Within DFT (r2SCAN), Ta_i in Mo2N in I41/amd (remark: not checked against measurements; the host's order may not be its lowest; the perfect host can distort, which makes this less sure; the whole cell distorts, so it may depend on the cell's size; a lower, rearranged form of the interstitial may be missing; it pushes an atom of Mo off its site) is found to have an E_sol(Ta) vs. bulk Ta of 5.46 eV.

An O atom (bonded to C) of intact adsorbed tricarbonyl(1,3-cyclohexadiene)ruthenium on Mo(110) surface with a 1/2 ML (2×1) oxygen overlayer in threefold sites (coverage 0.89 per nm²) was studied in r2SCAN+rVV10 (remark: at best metastable, as a reacted form is lower), where its bonded O–C distance equals 1.14 Å and its Δz above the uppermost heavy atom of the adsorbate-free surface equals 3.1 Å.

The reaction Si-O + NH3 → Si-NH2 + H-O of one molecule with one Si-O bond in amorphous MgSiO3 (at one 1.62 Å bond picked as typical, with the attacked Si bonded to 4 O, and the leaving O to 1 Si and 3 Mg at angles of 80°, 128° and 139° to the bond, with the molecule beside it, before it reacts) was studied in r2SCAN+rVV10 (remark: a learned potential made the glass; other bonds change too), where its interatomic distance from the attacked Si center to the leaving-group O equals 1.64 Å, its Si–N_mol distance at the attacked Si equals 2.99 Å, its d(N_molecule–H_transferred) equals 1.02 Å and its O(leaving)–H(transferred) distance equals 3.62 Å.

Within harmonic transition-state theory on rev-vdW-DF2, the reaction TiNCl2* + H* → TiNCl* + HCl* on N/Ti-terminated TiN(100) (remark: this method missed its lab check on barriers; freeing the products takes more than this barrier; only an estimate, as no saddle converged; a reactant or product has no intact minimum) is found to have a log10 of the forward rate constant in s⁻¹ at 200 °C, per site at unit coverages of -11.5, a log10 of the forward rate constant in s⁻¹ at 300 °C, per site at unit coverages of -6.9 and a log10 of the forward rate constant in s⁻¹ at 400 °C, per site at unit coverages of -3.7.

Within hybrid DFT (HSE06), interstitial Pt in alpha-quartz SiO2 in P3221 (net spin 1 μB at charge -1 and 0 μB at charge -2, in a metastable form at charge -1) (remark: one charge is never the lowest (negative U); such energies were too low in their lab check) is found to have a photon energy of vertical emission on electron capture at charge -1, if radiative of 2.36 eV, a vertical defect-to-conduction-band transition energy, initial charge -2 of 4.38 eV, a vertical emission energy for radiative capture of a hole by the defect in charge state -2 of 3.44 eV and an optical ionization energy (vertical) for hole detrapping from charge -1 of 5.46 eV.

Pt_Ti in a-Ti42C17N41 (mean over sites) was studied in RPBE on r2SCAN geometries (remark: not checked against measurements; a learned potential made the glass; some hops differ from the host atom's; some hops don't start from their lowest state; sites were chosen for an easy hop of the host's atom), where its E_bind to an adjacent Ti vacancy (> 0 for attraction) equals -0.05 eV and its relative activation energy for vacancy hopping vs Ti (barrier difference less binding) equals -0.45 eV.

The reaction HfCp(NMe2)3 → C11H22HfN3* + H* (by C-H scission; HfCp(NMe2)3 = (cyclopentadienyl)tris(dimethylamido)hafnium) at a full inhibitor layer of CF3COOH (bound by CF3COOH → C2O2F3* + ½ H2; 6.3 per nm²), less one molecule per cell, on bare Ru(0001) (1.57 nm² cell, gas at 10 Pa) was studied in transition-state theory on rev-vdW-DF2//r2SCAN+rVV10 (remark: not checked against measurements; a product has no bond to the surface, and might desorb; the adsorbed precursor is ionized, so this holds only at about one per cell; with estimated vibrations), where its log10 of the site-normalised net rate (s⁻¹) at 150 °C, parallel reactions not considered equals -18.7, its log10 of the site-normalised net rate (s⁻¹) at 250 °C, parallel reactions not considered equals -16.5 and its log10 of the site-normalised net rate (s⁻¹) at 350 °C, parallel reactions not considered equals -14.9.

An O atom (bonded to 1 In, 1 Ga and 2 Zn at 1.89 to 2.22 Å) in a-InGaZnO4 cooled at a rate of 270 × 10¹² K/s (defect-free, quenched sample 6) was studied in HSE06 on r2SCAN geometries (remark: such values missed their lab check; a learned potential made the glass), where its oxygen-17 quadrupolar coupling C_Q equals 3.10 MHz.

Within r2SCAN+rVV10, the band of the antisymmetric Mo-O stretch of O bonded to Mo (one mode per cell) at the reacting site after the step O-H* + MoO2Cl2 → O-MoO2Cl* + HCl on Si(100)-(2×1), with one OH and one H on each dimer, and every OH on the same side of the row (1.2 nm² cell) (remark: the product may have lower forms) is found to have a bond length averaged over the stretching bonds of 1.688 Å and a Cartesian force constant of the bonded pair projected onto the bond axis of 48.0 eV/Å².

Within RPBE on rescaled r2SCAN geometries, a freestanding 1.14-nm-thick (100)-oriented thin film of Rh in Fm-3m (6 atomic layers, with 6.9 O atoms/nm² adsorbed in an ordered layer on the top face) (remark: this method missed its lab check on elements' work functions) is found to have an average work function of the top and bottom surfaces of 5.24 eV.

interstitial oxygen in amorphous indium gallium zinc oxide (In:Ga:Zn = 3:1:2) (at a site where it rests at charge 0 as a peroxide ion, with O bonded to Zn at 2.02 Å, and O bonded to Zn at 1.93 Å, Ga at 1.98 Å, In at 2.39 Å) was studied in hybrid DFT (HSE06) (remark: a learned potential made the glass; not checked against measurements, and a related check on crystals missed; a single hole may be bound too weakly; one site in one model), where its (0/−) CTL below the CBM equals 0.61 eV, its (−/2−) CTL below the CBM equals 1.02 eV, its (0/−) CTL above the VBM equals 1.59 eV and its (−/2−) CTL above the VBM equals 1.17 eV.

Ta_Al in wurtzite AlN was studied in DD-RSH-CAM, where its closest tantalum–nitrogen distance, charge state -1 equals 2.07 Å and its off-centre displacement of the Ta atom at charge -1 equals 0.25 Å.

A Ga atom (neighbours O at 1.82, 1.84, 1.89 and 1.91 Å; H at 1.79 Å; nearest metal Ga at 3.05 Å; 1.79 Å from the defect) at interstitial H (charge 0; as H on metal; nearest metals Ga at 1.8 Å, Ga at 2.5 Å, Ga at 2.5 Å, Ga at 2.8 Å and Ga at 3.0 Å) in a-Ga2O3 was studied in DFT (r2SCAN) (remark: a learned potential made the glass; this method's Ga and In couplings were 30 to 70% too small in two measured radicals; the isotropic part lacks core polarization; this form is never the stable one in HSE06), where its ⁶⁹Ga Fermi-contact hyperfine constant equals -185 MHz, its principal value of A(⁶⁹Ga) with the smallest magnitude equals -152 MHz, its ⁶⁹Ga hyperfine principal value (intermediate in magnitude) equals -198 MHz and its principal value of A(⁶⁹Ga) with the largest magnitude equals -204 MHz.

Within transition-state theory on ωB97M-V//PBE0-D3(BJ), the gas-phase reaction TiCp2Me2 + SiH4 → TiCp2HMe + SiH3Me (remark: not checked against measurements) is found to have a base-10 logarithm of the per-molecule reaction rate in s⁻¹ at 200 °C and p(co-reactant) = 100 Pa of -12.9, a base-10 logarithm of the per-molecule reaction rate in s⁻¹ at 300 °C and p(co-reactant) = 100 Pa of -10.4 and a base-10 logarithm of the per-molecule reaction rate in s⁻¹ at 400 °C and p(co-reactant) = 100 Pa of -8.7.

Within PBE0-D3(BJ) on r2SCAN+rVV10 geometries, one H2O molecule in borophosphosilicate glass (BPSG) with 3 B and 2 P atoms per 14 Si atoms (Si28B6P4O75 cell) (remark: not checked against measurements; the glass is a bond-switching model) is found to have an energy of solution at the energetically preferred site (w.r.t. the free gas, negative means bound, median of 5 model cells) of -0.70 eV.

the reaction CH3N(C)CH2C(CH2)O* → CH3N(C)CH2C(CH)O* + H* on Ni(111) was studied in RPBE//rev-vdW-DF2, where its barrier height from the adsorbed reactant to the transition state equals 0.71 eV.

Within transition-state theory on HSE06-D3(BJ)//r2SCAN+rVV10 (no better than guessing on published processes), the initial uptake of SiHCl3 with no inhibitor on Si0.5Ge0.5(100)-(2×1), with one Cl on each dimer atom versus amorphous SiO2 with 4.1 OH per nm² (precursor at 10 Pa) (remark: r2SCAN+rVV10 missed its lab check on sticking probabilities; first steps on ideal surfaces, not a film's selectivity; one patch of a glass that a learned potential made; the limits are for a further step that takes 1 s or no time; the slab has a lower form; this approach missed its lab check on selectivity; uptake on Cl-terminated SiGe may be too low) is found to have a lower bound on log₁₀ of the uptake rate on Cl-passivated SiGe relative to that on SiO2 (T = 400 °C) of -19.5, a lower bound on log₁₀ of the uptake rate on Cl-passivated SiGe relative to that on SiO2 (T = 500 °C) of -18.5, a lower bound on log₁₀ of the uptake rate on Cl-passivated SiGe relative to that on SiO2 (T = 600 °C) of -17.7, an upper limit at 400 °C of the common logarithm of the rate of uptake on SiGe with Cl termination normalised to that on SiO2 of -8.1, an upper limit at 500 °C of the common logarithm of the rate of uptake on SiGe with Cl termination normalised to that on SiO2 of -6.9 and an upper limit at 600 °C of the common logarithm of the rate of uptake on SiGe with Cl termination normalised to that on SiO2 of -5.9.

Within r2SCAN-D4//PBE0-D3(BJ), the gas-phase reaction Ta(NtBu)(NMe2)3 → Ta(NtBu)H(NMe2)2 + MeN=CH2 (remark: not checked against measurements; the saddle lies below the separated products) is found to have an enthalpy of activation at 298 K (one step) of 178.4 kJ mol⁻¹.

Within r2SCAN+rVV10, Ni(PF3)4 adsorbed on bare Cu(111) (coverage 1.14 per nm², intact) (remark: this method missed its lab check; at best metastable, as a reacted form is lower in r2SCAN+rVV10) is found to have an adsorption energy (negative if bound) of -0.70 eV.

gaseous NH2OH (name: hydroxylamine) was studied in binary-encounter-Bethe (BEB) theory on Hartree-Fock orbitals with an ωB97M-V threshold (remark: not checked against measurements), where its incident electron energy at maximum ionization cross section equals 90 eV.

gaseous WOCl (name: chlorooxotungsten) was studied in ωB97M-V//ωB97X-D3(BJ) (remark: the doublet is spin-contaminated, so the true gap may differ much), where its electronic energy difference E(doublet) − E(quartet) equals 0.44 eV.

Within LC-ωPBE-D3(BJ)/SMD//B3LYP-D4, Ge-Ge bond cleavage by F⁻ in the germanium cluster model GeF3-GeH3 in water (3 further explicit waters, etchant at 1 mol/L, associative path) (remark: this method missed its lab check) is found to have a ΔG of the product complex vs. separated reactants (25 °C) of -8.1 kJ mol⁻¹.

Within DFT (r2SCAN), C in Fd-3m (under a constant hydrostatic pressure of 4 GPa, in tension along [100], other stresses relaxed, stress and strain counted from the hydrostatic state) is found to have a true stress in tension at 1% strain of 11.0 GPa, a true stress in tension at 2.5% strain of 27.2 GPa, a true stress in tension at 5% strain of 53.1 GPa, a true stress in tension at 7.5% strain of 77.5 GPa, a true stress in tension at 10% strain of 100.4 GPa and a true stress in tension at 12.5% strain of 121.4 GPa.

Within DFT (r2SCAN), an O atom (neighbours Ga at 1.84 Å (which has 4 O), Ga at 1.88 Å (4 O), Ga at 1.90 Å (5 O); 2.46 Å from the defect) at interstitial H (charge -1; as H on metal; nearest metals Ga at 1.6 Å, Ga at 2.1 Å, Ga at 3.0 Å, Ga at 3.1 Å and Zn at 3.3 Å) in amorphous gallium-zinc oxide (5:1 Ga:Zn) (remark: such values missed their lab check; a learned potential made the glass; usually not the lowest form at this charge; includes a lasting rearrangement of the glass) is found to have an oxygen-17 quadrupolar coupling C_Q of 5.70 MHz and an asymmetry parameter η of the electric field gradient tensor of 0.31.

the SiH3F/Ir(211) adsorption system was studied in r2SCAN+rVV10//rev-vdW-DF2 (remark: the same calculation in rev-vdW-DF2 missed its lab check; some starts fell apart, so it may be short-lived), where its adsorption energy E_ads (negative = bound) equals -0.46 eV and its formation energy E_f with respect to gaseous HF, SiH4 and H2 equals -1.62 eV.

the reaction CH2NH(a) → CH2N(a) + H(a) on RhSi(011) in the MnP structure with Si termination (axes b < a < c) was studied in RPBE//rev-vdW-DF2 (remark: not checked against measurements), where its reaction energy at infinite separation of the adsorbed species equals 0.14 eV.

Within ωB97M-V//ωB97X-D3(BJ), e + RuO2Cl2 → O + RuOCl2+ + 2e (dissociative ionization, gas phase) (remark: not checked against measurements) is found to have a thermochemical threshold at 0 K of 13.37 eV.

An O atom (bonded to 1 In and 2 Ga; 3.60 Å from the defect) at an O vacancy (charge +2; the missing O was bonded to 3 In and 1 Ga; nearest metals Ga at 2.1 Å, In at 2.5 Å, In at 2.5 Å, In at 2.7 Å and In at 3.3 Å) in amorphous InGaZnO_x (In/Ga/Zn molar ratio 3/1/1) was studied in HSE06 on r2SCAN geometries (remark: such values missed their lab check; a learned potential made the glass), where its oxygen-17 quadrupolar coupling C_Q equals 5.11 MHz.

Within transition-state theory with Eckart tunneling on r2SCAN-D4//ωB97X-D3(BJ), the vapor-phase conversion of ZrCl4 and Si2H6 into ZrHCl3 and SiH3SiH2Cl by exchange of ligands (remark: not checked against measurements) is found to have a common logarithm of the high-pressure limiting rate coefficient in cm³ molecule⁻¹ s⁻¹ at 100 °C of -30.4, a common logarithm of the high-pressure limiting rate coefficient in cm³ molecule⁻¹ s⁻¹ at 200 °C of -27.0, a common logarithm of the high-pressure limiting rate coefficient in cm³ molecule⁻¹ s⁻¹ at 300 °C of -24.8 and a common logarithm of the high-pressure limiting rate coefficient in cm³ molecule⁻¹ s⁻¹ at 400 °C of -23.2.

Within r2SCAN+rVV10, polar orthorhombic (Pca21) Hf0.5Zr0.5O2 with Ca on 3.12% of the cation sites and compensating vacancies on 1.56% of the O sites ((001) film at -2% biaxial strain, one quasi-random Zr16Hf15CaO63 cell, uniform polarization reversal through the tetragonal structure) is found to have a volume per cation at the transition state of 32.74 Å3 and a calculated energy band gap (at the transition state) of 4.4 eV.

Within r2SCAN+rVV10, single Ir atom on suspended pristine single-layer 1H-MoS2, 4% biaxial tension applied (where it lands) is found to have a q_Bader(Ir) of 0.18 e, a μ_Ir (Hirshfeld) of 0.48 Bohr magnetons, a total magnetisation of 1 Bohr magnetons, a shortest Ir-S distance of 2.22 Å and a shortest Ir-Mo distance of 2.63 Å.

MoO2Cl2 on 2×1-reconstructed Si0.5Ge0.5(100) with both atoms of each dimer capped by one Cl (coverage 0.82 per nm², intact) was studied in RPBE-D3//r2SCAN+rVV10 (remark: not checked against measurements; one random arrangement of the alloy; at best metastable, as a reacted form is lower in r2SCAN+rVV10), where its adsorption energy (negative if bound) equals -0.31 eV.